Computed values

r2SCAN+rVV10 gives the W monomer on Cu(111) with a quarter of the first-layer atoms replaced by Bi (remark: the adatom is metastable, as it's lower once it enters or rearranges the surface; functionals disagree on its spin; the added element's arrangement is assumed) an energy change on exchange with a surface atom of -2.332 eV.